First-principles data

When [GeF2(OH)]− in water (S = 0 state in trigonal-pyramidal geometry) is calculated with ωB97M-V/SMD//B3LYP-D4 with no outer waters, the q_IAO(Ge) is 0.89 e, the ⟨q_IAO⟩ of the F ligands is -0.66 e, the OH ligand charge (IAO) is -0.56 e and the IAO partial charge of the most positively charged hydrogen atom is 0.383 e.